Calculated properties

When the (213) surface plane of Rh3Cu (space group #139) is calculated with DFT-r2SCAN, the surface energy γ is 2.33 J/m^2.
We ran r2SCAN+rVV10 on the (21-31) surface plane of La6MoO12 (space group #148) and found that its surface energy γ is 0.82 J/m^2.
When the (20-23) surface plane of TaCr2 (space group #194) (non-spin-polarized) is calculated with DFT-r2SCAN, the surface energy γ is 3.60 J/m^2.
We ran DFT-r2SCAN on the (102) surface plane of Y2InSn3 (space group #38) and found that its surface energy γ is 0.86 J/m^2.
We ran DFT-r2SCAN on the (11-20) surface plane of CaLuHg6 (space group #187) (remark: perhaps lowered by a distortion) and found that its surface energy γ is 0.62 J/m^2.
We ran DFT-r2SCAN on the (110) surface plane of CaZn2O3 (space group #36) and found that its surface energy γ is 1.01 J/m^2.
We ran r2SCAN+rVV10 on the (111) surface plane of AgMgInSe3 (space group #8) and found that its surface energy γ is 0.57 J/m^2.
We ran DFT-r2SCAN on the (130) surface of ZnSc6S4 (space group Cmcm) and found that its surface energy γ is 0.86 J/m^2.
We ran DFT-r2SCAN on the (11-1) surface plane of Sr5Hg2 (space group #15) and found that its surface energy γ is 0.45 J/m^2.
When the (10-10) surface plane of boron oxide-I is calculated with DFT-r2SCAN, the surface energy γ is 0.63 J/m^2. Experimentally, B2O3 (phase not stated) has a mean surface energy of 0.096 J/m² (solid).
We ran r2SCAN+D4 on the (0001) surface plane of Y2Cu2Se (space group #166) and found that its surface energy γ is 1.11 J/m^2.
We ran r2SCAN+rVV10 on the (010) surface of CdGaSbTe (space group Pca21) and found that its surface energy γ is 0.34 J/m^2.
When the (110) surface plane of AgCuAl2Te4 (space group #82) is calculated with DFT-r2SCAN, the surface energy γ is 0.47 J/m^2.
We ran DFT-r2SCAN on the (102) surface plane of Ag2CdSnTe4 (space group #121) and found that its surface energy γ is 0.30 J/m^2.
When the (111) surface plane of Cu2TeSe2 (space group #12) is calculated with DFT-PBEsol (remark: perhaps lowered by a distortion), the surface energy γ is 0.06 J/m^2.
When the (111) surface plane of Cu2MnS3 (space group #43) is calculated with DFT-r2SCAN, the surface energy γ is 0.51 J/m^2.
When the (0001) surface plane of Gd3InO6 (space group #148) is calculated with DFT-r2SCAN, the surface energy γ is 1.33 J/m^2.
When the (10-11) surface plane of Sc3SnN2 (space group #194) is calculated with DFT-r2SCAN, the surface energy γ is 1.49 J/m^2.
When the (11-1) surface plane of TlAgCd2Se4 (space group #8) is calculated with r2SCAN+rVV10, the surface energy γ is 0.38 J/m^2.
We ran DFT-r2SCAN on the (113) surface of PaSc3Os4 (space group P4/mmm) and found that its surface energy γ is 2.19 J/m^2.
We ran DFT-r2SCAN on the (111) surface of Bi3O5 (space group C2/m) (remark: perhaps lowered by a distortion) and found that its surface energy γ is 0.37 J/m^2.
When the (11-1) surface of BiMnO(AsO4) (space group P-1) is calculated with r2SCAN+U, the surface energy γ is 0.59 J/m^2.
We ran r2SCAN+rVV10 on the (11-1) surface plane of AgMg2InSe4 (space group #8) and found that its surface energy γ is 0.50 J/m^2.
We ran DFT-r2SCAN on the (310) surface plane of Zr2N (space group #136) and found that its surface energy γ is 2.19 J/m^2.